Within r2SCAN, CaLaIn₄ (#194) is found to have a K0 of 46 GPa.